Calculated properties

Crystal & Symmetry & Case & Functional & Remark & Result \\
\hline
kaolinite Al2Si2O5(OH)4 & - & - & r2SCAN+rVV10 and r2SCAN & - & band center of the strongest IR absorption 3814 cm-1; IR intensity of the most intense mode 1224 km/mol; summed IR intensity ΣI_IR 11464 km/mol; highest polar LO phonon frequency 3838 cm-1 \\
HgCdOSe & Pca2_1, #29 & hole transport & r2SCAN + SOC & The undoped crystal's own electrons and holes change the coefficient by 10 μV/K or more up to 10²⁰ per cm³ at 300 K, up to 10²¹ at 600 K and up to 10²¹ at 900 K, and the second set's often at heavier doping and lower temperature too. Those values, of which some even have their sign reversed, hang on the overlap, and on giving electrons and holes the same relaxation time. r2SCAN can close a real gap. HSE06 gives these bands a gap of 0.16 eV & maximum power factor divided by relaxation time at 300 K 11 ×10¹⁰ W/(m K² s); maximum power factor divided by relaxation time at 600 K 22 ×10¹⁰ W/(m K² s); maximum power factor divided by relaxation time at 900 K 24 ×10¹⁰ W/(m K² s) \\
MgSnN2 & I-42d, #122 & - & r2SCAN + SOC & - & thermoelectric power of the undoped crystal at 900 K with density-of-states scattering -773 μV K⁻¹ \\
Ba2Mn2O5 & Pbam & at 600 K & r2SCAN+U & - & lattice thermal conductivity (κl) along [100] 2.9 W/m-K; κL along b 2.8 W/m-K; lattice thermal conductivity κl in the c direction 3.9 W/m-K \\
GaS & P-6m2, #187 & at 300 kelvin & r2SCAN+rVV10 & - & median mean free path Λ of thermal energy carriers 150 nm; v_median of heat-carrying phonons 2.6 km s⁻¹; median heat-carrier lifetime 46 ps \\
PbZr3O8 & I-42m, #121 & at 300 kelvin & r²SCAN & - & median mean free path Λ of thermal energy carriers 1.2 nm; v_median of heat-carrying phonons 2.5 km s⁻¹; median heat-carrier lifetime 0.42 ps \\
WMo2Se2S4 & P3m1, #156 & - & r2SCAN and r2SCAN+rVV10 & - & ε(0) 11.4 \\
WMo2Te4Se2 & P3m1, #156 & - & r2SCAN + SOC & The undoped crystal's own electrons and holes change the coefficient by 10 μV/K or more up to 10¹⁹ per cm³ at 600 K and up to 10²⁰ at 900 K, and the second set's often at heavier doping and lower temperature too. Those values, of which some even have their sign reversed, hang on the gap, and on giving electrons and holes the same relaxation time. r2SCAN usually makes a gap too narrow. HSE06 gives these bands a gap of 0.71 eV & intrinsic a-axis conductivity per unit relaxation time (σa/τ) at T = 300 K 0.00031 ×10¹⁸ per Ω m s; intrinsic a-axis conductivity per unit relaxation time (σa/τ) at T = 600 K 0.086 ×10¹⁸ per Ω m s; intrinsic a-axis conductivity per unit relaxation time (σa/τ) at T = 900 K 0.70 ×10¹⁸ per Ω m s \\